First-principles data

B2CS (I-42d), electrons by HSE06 + spin-orbit coupling => Seebeck coefficient at 600 K (doping 1e+18 per cm³) -554 μV/K, Seebeck coefficient at 600 K (doping 1e+19 per cm³) -358 μV/K, Seebeck coefficient at 600 K (doping 1e+20 per cm³) -178 μV/K, Seebeck coefficient at 600 K (doping 1e+21 per cm³) -52 μV/K